{"compound": "selenium", "space_group": "C2/c", "method": "rev-vdW-DF2", "shortest distance from Se to another atom [Å]": 2.291}